According to r2SCAN ΔSCF on r2SCAN+rVV10 geometries, an O atom (bonded to O and Si of the surface) of reacted atomic O (turned into HO2 (with OH from the slab, on Si)) on α-quartz SiO2(10-10) with 7.6 vicinal OH/nm² (adsorbate coverage of 0.76 per nm²) (remark: its lab check passed, but had no case like this; other products may be lower) has an initial-state part of the O 1s shift (relative to the substrate's own line) of 1.14 eV.